Ca2Fe3O8 [P-1], (010) surface, ending in O over O and Fe
functional: r²SCAN+U
μ_loc (topmost Fe atoms): 2.96 Bohr magnetons

As1 P1 U1 [P4/nmm, #129], (100) surface plane, outermost layer As1 P1 U1, subsurface As1 P1 U1
functional: DFT (r2SCAN)
μ_loc (topmost U atoms): 1.90 Bohr magnetons

CoBr2 [P-3m1], (10-11) surface, ending in Br over Co
functional: r²SCAN+U+rVV10
μ_loc (topmost Co atoms): 2.64 Bohr magnetons

Fe2 Ni1 [Cmcm, #63], (010) surface plane, outermost layer FeNi, subsurface 2 Fe
functional: DFT (r2SCAN)
μ_loc (topmost Fe atoms): 3.21 Bohr magnetons
μ_loc (topmost Ni atoms): 0.85 Bohr magnetons

Gd1 In2 Rh1 [Cmcm, #63], (010) surface plane, outermost layer Gd, subsurface 2 In
functional: DFT (r2SCAN)
μ_loc (topmost Gd atoms): 7.10 Bohr magnetons

NaCuZr2F11 [P-1], (010) surface, ending in half a plane of CuF2 over F
functional: DFT (r2SCAN)
μ_loc (topmost Cu atoms): 0.75 Bohr magnetons

Mn1 S6 Te2 [C2/m, #12], (100) surface plane, outermost layer S, subsurface Te
functional: r²SCAN+rVV10
μ_loc (topmost Mn atoms): 2.90 Bohr magnetons

FeSiB [C2/m], (010) surface, ending in FeSiB over FeSiB
functional: DFT (r2SCAN)
μ_loc (topmost Fe atoms): 1.53 Bohr magnetons